DFT results

Y substituting for W in amorphous WSi2, unweighted average over sites by RPBE on r2SCAN geometries (remark: not checked against measurements; a learned potential made the glass; sites were chosen for an easy hop of the host's atom) => Em (hop into adjacent W vacancy) 0.47 eV